First-principles data

| crystal | symmetry | case | functional | remark | result |
|---|---|---|---|---|---|
| Nb<sub>8</sub>Na<sub>3</sub>K<sub>3</sub>P<sub>5</sub>O<sub>35</sub> | R32 | F<sub>O</sub> center (site 6 of 7), 1 in 35 | TM | doubtful: it includes the strain energy of another functional's geometry | substitution energy 0.76 eV |
| Ba-Mg-Au compound Ba<sub>2</sub>MgAu | R3m | Zn<sub>Mg</sub> center, 1 in 7 | r2SCAN+SOC | - | substitution energy -0.30 eV |
| Ti-W-Ru compound Ti<sub>5</sub>WRu<sub>6</sub> | - | slab model of the (001) surface, about 13 Å thick ({110} on the underlying cubic axes) | SG4 | - | work function 4.47 eV |
| Ba6SbAsCl2Br4 | I4/mmm | - | HSE06 | - | volume 42.0 Å³ per atom |
| Al<sub>2</sub>FeVMn<sub>2</sub>Ti<sub>2</sub> | P-4m2 | - | r²SCAN | doubtful | reflectance at 589 nm 49.84 %; refractive index at 589 nm 2.841; extinction coefficient at 589 nm 2.811; refractive index at 193 nm 1.373; extinction coefficient at 193 nm 1.938 |
| ScBaAsO<sub>5</sub> | C2/c | V<sub>Sc</sub><sup>0</sup> center, 32-atom cell, from the pure elements | r²SCAN | doubtful: the cell isn't fully relaxed | formation energy 12.92 eV |
| sodium indium oxide (Na<sub>5</sub>InO<sub>4</sub>) | Pmmn | - | PBEsol+D3(BJ) | doubtful: it includes the strain energy of another functional's geometry | formation energy -1.54 eV per atom |
| Zr6ZnSb2 | P-62m | (10-10) surface, 6.6 Å film | BEEF-vdW | - | calculated band gap 0.00 eV |
| cadmium arsenide (CdAs<sub>2</sub>) | Pna2<sub>1</sub> | (010) surface, 8.5 Å film | mBEEF | - | work function 5.03 eV |
| cadmium antimonide (CdSb<sub>2</sub>) | P-3m1 | (0001) surface, 11.0 Å film | PBEsol | - | work function 5.19 eV |
| Pt2Se3Te | P3m1 | - | rVV10 | - | density of states within about 0.4 eV of the Fermi level 0.344 states/eV per atom |
| Sc-Rh-Pt-Pd compound Sc<sub>4</sub>RhPt<sub>2</sub>Pd | R-3m | - | OFR2 | - | density of states within about 0.4 eV of the Fermi level 0.586 states/eV per atom |
| Ti-Ru-Al compound Ti<sub>2</sub>Ru<sub>5</sub>Al<sub>3</sub> | P2/m | - | HSE06 | - | density of states within about 0.2 eV of the Fermi level 0.321 states/eV per atom |
| Mg-Hf-Ga compound Mg<sub>2</sub>HfGa<sub>5</sub> | P-1 | Ga<sub>i</sub><sup>0</sup> center, 32-atom cell | r²SCAN | - | largest shift of a host atom 1.161 Å |
| Hf-Zr-Zn-In compound Hf<sub>2</sub>Zr<sub>2</sub>Zn<sub>2</sub>In<sub>5</sub> | Pm | - | SOGGA11 | - | density of states within about 0.4 eV of the Fermi level 0.471 states/eV per atom; energy of mixing from Zr4Zn2In5 and Hf4Zn2In5 in the P2/m structure -0.731 meV/atom |
| α-Fe<sub>2</sub>O<sub>3</sub> | R-3c | (11-20) surface, 9.4 Å film | r²SCAN | - | mean distance to the nearest neighbour 1.884 Å; distance between the film's outermost nuclei 9.779 Å; shortest distance between two atoms 1.788 Å |
| nickel aluminum oxide (NiAl<sub>2</sub>O<sub>4</sub>) | I4<sub>1</sub>/amd | Ag<sub>Ni</sub> center, 1 in 4 | PBEsol | - | density of states within about 0.4 eV of the Fermi level 0.386 states/eV per atom; spin polarisation near the Fermi level -80.94 %; net spin moment of the cell 6.997 μB; largest spin moment on one atom 1.666 μB |
| WTi2SiC4 | P3m1 | (11-20) surface, 6.5 Å film | r²SCAN | - | electron affinity 3.67 eV |
| La-Au-Al-Ga compound LaAuAlGa<sub>5</sub> | P4mm | - | WC | - | density of states within about 0.4 eV of the Fermi level 0.286 states/eV per atom |
| Ni<sub>4</sub>GeSi<sub>3</sub> | Pmn2<sub>1</sub> | (010) surface, 10.4 Å film | r²SCAN | - | work function 4.94 eV |
| Ag<sub>2</sub>CaGeSi | I4mm | (100) surface, 8.5 Å film | HSE06 | doubtful: it includes the strain energy of another functional's geometry | surface energy 1.01 J/m² |
| Nb<sub>2</sub>ZrCN<sub>2</sub> | P-3m1 | - | LDA | doubtful: it includes the strain energy of another functional's geometry | formation energy -1.35 eV per atom |
| Nb<sub>2</sub>PtS<sub>4</sub>Se<sub>2</sub> | C2/m | - | r2SCAN+D3(BJ) | - | lattice constant a 12.17 Å; lattice constant b 3.307 Å; lattice constant c 9.932 Å; density 6.115 g/cm³; mean distance to the nearest neighbour 2.424 Å; β of the conventional cell 115.0 ° |
| Pu<sub>4</sub>S<sub>3</sub>OF<sub>4</sub> | I-42m | - | r²SCAN | doubtful: it includes the strain energy of another functional's geometry | formation energy -3.02 eV per atom |